Compound  Symmetry  System  Functional  Remark  Result
CuO  P42/mmc  Ag substituting for Cu, 12.5% Ag  DFT (LDA)  doubtful: the average over energy may be far from the value at the Fermi level itself, and can even change the other way  density of states within about 0.4 eV of the Fermi level 0.559 states/eV per atom
Mg3ZnO4  Pm-3m  neutral O vacancy (next to 6 Mg), 32-atom cell, from the pure elements  MACE-MPA-0 (machine-learned potential)  -  formation energy 7.46 eV